| Formula | Symmetry | System | Method | Magnetic moment of C [μB] | Magnetic moment of O [μB] |
|---|---|---|---|---|---|
| Co | Fm-3m | C-O pair (interstitial C and interstitial O), 108-site supercell, 4.31 Å apart, sharing no host neighbours, C beside 6 Co, O beside 6 Co | r²SCAN | 0.15 | 0.18 |